First-principles data

With HSE06@PBE, we obtain for the (001) surface plane of tetragonal rutile tin(IV) oxide (8.0 Å film) an ionization potential (IP) of 7.85 eV. Experiment gives SnO2 (P42/mnm) an ionisation energy of 8.6 eV.